First-principles data

formula  symmetry  system  theory  remark  result  observed
GeSi₂N₄  P2₁/m, No. 11  (010)-oriented surface, t_film = 5.9 Å  GGA-PBEsol  -  calculated band gap 1.6 eV  -
SnGeSi₁₄  P4̄m2, No. 115  neutral Sn antisite on the Si site (site 1 of 4), periodic cell with 32 atoms  GGA-PBEsol  -  calculated gap between filled and empty levels 0.134 eV  -
Mg4CdO5  Immm  (010) surface, 8.8 Å film  HSE06  -  electron affinity 2.5 eV  -
indium aluminum nitride InAlN₂  R3m, No. 160  (112̄0)-oriented surface, t_film = 6.6 Å  r²SCAN  -  electron affinity 4.1 eV  -
polar orthorhombic ZrO₂  -  (100)-oriented surface, t_film = 7.9 Å  r2SCAN0  -  calculated band gap 6.2 eV  bulk ZrO2 (phase not stated): band gap = 5.7 eV (approximate)
InAl₂P₂As  Imm2, No. 44  (100)-oriented surface, t_film = 8.0 Å  HSE06@PBE  -  calculated smallest direct gap 2.307 eV  -
lanthanum yttrium gallium oxide LaYGa₂O₆  I4̄2m, No. 121  -  GGA-PBEsol  -  hole mass (harmonic mean over directions) 0.848 m_e; highest zone-centre vibration of the computed cell 727.8 cm⁻¹  -
MnFePBr  Pmm2, No. 25  2D sheet, 2 monolayers  LDA  doubtful  work function 5.3 eV  -
manganese telluride MnTe₂  -  thin film exposing the (001) face, t ≈ 8 Å, outermost Mn atoms replaced with Ti  LDA  -  net magnetic moment 0.3 μB/atom  -
TiBi2AlO6  R-3  (11-20) surface, 8.3 Å film  r²SCAN  -  surface energy 0.8 J/m2  -
rock-salt RbH  Fm-3m  -  GGA-PBEsol  -  static dielectric constant 8  -
α-LiGaO₂  -  (112̄0)-oriented surface, t_film = 4.4 Å  GGA-PBEsol  -  electron affinity 3.5 eV  -